Simulation summary

formula, case, theory, remark, a_iso(¹¹⁵In) [MHz], ¹¹⁵In HFCC (smallest-magnitude principal component) [MHz], A_mid(¹¹⁵In) (hyperfine principal value of intermediate magnitude) [MHz], principal value of A(¹¹⁵In) with the largest magnitude [MHz]
amorphous In-Ga mixed oxide with a molar In-to-Ga ratio of 1:2, "In atom (neighbours O at 2.14, 2.16, 2.20, 2.35 and 2.54 Å; nearest metal In at 3.05 Å; 2.26 Å from the defect) with the most spin in its sphere at an O vacancy (charge +1; the missing O was bonded to 4 In; nearest metals In at 2.2 Å, In at 2.3 Å, In at 2.3 Å, Ga at 3.3 Å and Ga at 3.6 Å)", r²SCAN, not checked against measurements; a learned potential made the glass; it may ionize in a larger cell; this method's Ga and In couplings were 30 to 70% too small in two measured radicals; the isotropic part lacks core polarization; this form is never the stable one in HSE06, 2528, 2487, 2491, 2607
amorphous In-Ga-Zn oxide (In:Ga:Zn = 1:2:1), "In atom (neighbours O at 2.09, 2.14, 2.14 and 2.14 Å; nearest metal Ga at 3.13 Å; 1.73 Å from the defect) with the most spin in its sphere at an O vacancy holding one H (charge 0; as H on metal; the missing O was bonded to 1 In and 2 Ga; nearest metals In at 1.7 Å, Ga at 1.8 Å, In at 2.7 Å, Ga at 2.8 Å and Ga at 3.3 Å)", LAK on r²SCAN geometries, not checked against measurements; a learned potential made the glass; it may ionize in a larger cell; the isotropic part lacks core polarization; this form is never the stable one in HSE06, 2169, 2104, 2107, 2297
amorphous In-Ga oxide (In:Ga = 1:1), "In atom (neighbours O at 2.04, 2.05, 2.11 and 2.14 Å; nearest metal Ga at 3.37 Å; 4.79 Å from the defect) at an O vacancy (charge +1; the missing O was bonded to 3 Ga; nearest metals Ga at 1.9 Å, Ga at 2.2 Å, Ga at 2.2 Å, Ga at 3.3 Å and In at 3.3 Å)", LAK on r²SCAN geometries, not checked against measurements; a learned potential made the glass; it may ionize in a larger cell; the isotropic part lacks core polarization; this form is never the stable one in HSE06, 159, 155, 156, 165
amorphous InGaZnO4, "In atom (neighbours O at 2.09, 2.10, 2.14, 2.15 and 2.20 Å; nearest metal In at 3.23 Å; 2.67 Å from the defect) at interstitial H (charge 0; as H on metal; nearest metals Zn at 1.9 Å, In at 2.7 Å, Ga at 2.9 Å, Ga at 3.2 Å and In at 3.2 Å)", LAK on r²SCAN geometries, a learned potential made the glass; the structure isn't a minimum in HSE06; the isotropic part lacks core polarization; this form is never the stable one in HSE06, -72.3, -68.3, -74.2, -74.6
a-InGaZnO (In:Ga:Zn = 2:3:1), "In atom (neighbours O at 2.06, 2.08, 2.10 and 2.16 Å; nearest metal Ga at 3.19 Å; 4.06 Å from the defect) at an O vacancy (charge +1; the missing O was bonded to 1 In, 1 Ga and 1 Zn; nearest metals Ga at 1.7 Å, Zn at 2.0 Å, In at 2.1 Å, In at 3.2 Å and Zn at 3.5 Å)", HSE06 on r²SCAN geometries, not checked against measurements; a learned potential made the glass; this method's Ga and In couplings were 30 to 70% too small in two measured radicals; the isotropic part lacks core polarization; this form is never the stable one in HSE06, 198, 194, 194, 206
a-InGaZnO (In:Ga:Zn = 3:1:1), "In atom (neighbours O at 2.06, 2.09, 2.14, 2.21 and 2.35 Å; nearest metal Ga at 2.92 Å; 2.71 Å from the defect) at an O vacancy (charge +1; the missing O was bonded to 3 In and 1 Zn; nearest metals In at 2.1 Å, In at 2.3 Å, Zn at 2.6 Å, In at 2.7 Å and Zn at 2.9 Å)", HSE06 on r²SCAN geometries, not checked against measurements; a learned potential made the glass; it may ionize in a larger cell; this method's Ga and In couplings were 30 to 70% too small in two measured radicals; the isotropic part lacks core polarization; this form is never the stable one in HSE06, 247, 244, 245, 253
a-InGaZnO (In:Ga:Zn = 1:1:2), "In atom (neighbours O at 2.10, 2.12, 2.14, 2.20, 2.23 and 2.27 Å; nearest metal In at 3.07 Å; 4.95 Å from the defect) at an O vacancy (charge +1; the missing O was bonded to 1 Ga and 3 Zn; nearest metals Ga at 1.6 Å, Zn at 2.0 Å, Zn at 2.1 Å, Zn at 2.3 Å and Zn at 3.3 Å)", HSE06 on r²SCAN geometries, not checked against measurements; a learned potential made the glass; this method's Ga and In couplings were 30 to 70% too small in two measured radicals; the isotropic part lacks core polarization; this form is never the stable one in HSE06, 51.7, 49.6, 49.7, 55.9
a-InGaZnO (In:Ga:Zn = 2:1:2), "In atom (neighbours O at 2.08, 2.13, 2.15, 2.18, 2.21 and 2.44 Å; nearest metal Zn at 3.09 Å; 4.77 Å from the defect) at an O vacancy (charge +1; the missing O was bonded to 3 In; nearest metals In at 2.1 Å, In at 2.2 Å, In at 2.6 Å, In at 3.3 Å and Zn at 3.5 Å)", r²SCAN, not checked against measurements; a learned potential made the glass; this method's Ga and In couplings were 30 to 70% too small in two measured radicals; the isotropic part lacks core polarization; this form is never the stable one in HSE06, 54.5, 53.2, 53.3, 56.9
a-InGaZnO (In:Ga:Zn = 4:2:3), "In atom (neighbours O at 2.08, 2.12, 2.24, 2.26, 2.27 and 2.35 Å; nearest metal In at 2.89 Å; 5.55 Å from the defect) at an O vacancy holding one H (charge 0; as H on metal; the missing O was bonded to 2 In and 1 Zn; nearest metals In at 1.8 Å, Zn at 2.0 Å, In at 2.2 Å, In at 3.5 Å and Ga at 3.5 Å)", LAK on r²SCAN geometries, not checked against measurements; a learned potential made the glass; it may ionize in a larger cell; the isotropic part lacks core polarization; this form is never the stable one in HSE06, 50.7, 47.9, 48.3, 55.8
amorphous In-Zn mixed oxide with a molar In-to-Zn ratio of 1:5, "In atom (neighbours O at 2.07, 2.08, 2.10 and 2.26 Å; nearest metal Zn at 2.98 Å; 2.16 Å from the defect) at an O vacancy (charge +1; the missing O was bonded to 3 In; nearest metals In at 1.9 Å, In at 2.2 Å, In at 2.9 Å, Zn at 3.1 Å and Zn at 3.2 Å)", r²SCAN, not checked against measurements; a learned potential made the glass; it may ionize in a larger cell; this method's Ga and In couplings were 30 to 70% too small in two measured radicals; the isotropic part lacks core polarization; this form is never the stable one in HSE06, 986, 940, 946, 1073
a-InGaZnO (In:Ga:Zn = 2:1:3), "In atom (neighbours O at 2.04, 2.11, 2.12, 2.15 and 2.26 Å; nearest metal Ga at 2.93 Å; 4.78 Å from the defect) at an O vacancy (charge +1; the missing O was bonded to 2 In and 1 Zn; nearest metals In at 2.1 Å, In at 2.3 Å, Zn at 2.3 Å, In at 3.0 Å and In at 3.2 Å)", HSE06 on r²SCAN geometries, not checked against measurements; a learned potential made the glass; this method's Ga and In couplings were 30 to 70% too small in two measured radicals; the isotropic part lacks core polarization; this form is never the stable one in HSE06, 124, 121, 121, 131
amorphous In-Zn mixed oxide with a molar In-to-Zn ratio of 1:1, "In atom (neighbours O at 2.12, 2.13, 2.20 and 2.21 Å; nearest metal Zn at 3.02 Å; 1.86 Å from the defect) with the most spin in its sphere at an O vacancy (charge +1; the missing O was bonded to 2 In and 1 Zn; nearest metals In at 1.9 Å, In at 2.0 Å, Zn at 2.1 Å, Zn at 3.4 Å and Zn at 3.4 Å)", HSE06 on r²SCAN geometries, not checked against measurements; a learned potential made the glass; it may ionize in a larger cell; this method's Ga and In couplings were 30 to 70% too small in two measured radicals; the isotropic part lacks core polarization; this form is never the stable one in HSE06, 3217, 3141, 3143, 3365